We ran DFT-PBE on N at the O position (next to 4 Mg and 2 Zn) in ordered Mg0.75Zn0.25O (Pm-3m) (12.5% N doping) and found that its lattice constant a is 4.281 Å, its mean distance from the doped site to its 6 nearest neighbours is 2.124 Å and its change in volume per atom is 0.584 %.
We ran DFT-PBE on TiSnS4 (Imma) and found that its lattice constant a is 6.980 Å, its lattice constant b is 7.435 Å, its lattice constant c is 10.38 Å, its density is 3.634 g/cm³, its mean distance to the nearest neighbour is 2.482 Å and its shortest distance between two atoms is 2.442 Å.
We ran r2SCAN+D3(BJ) on N substituting for S (site 4 of 4) in TaMo3S8 (P-6m2) (12.5% N) and found that its lattice constant a is 3.175 Å, its lattice constant c is 23.98 Å, its mean distance from the doped site to its 3 nearest neighbours is 2.038 Å and its change in volume per atom is -4.535 %.
When Cl at the O position (site 5 of 6) in MgCdZnO3 (P3m1) (site fraction 1/18) is calculated with DFT-PBEsol, the lattice constant a is 3.350 Å, the lattice constant c is 16.75 Å, the mean distance from the doped site to its 4 nearest neighbours is 2.545 Å and the change in volume per atom is 3.042 %.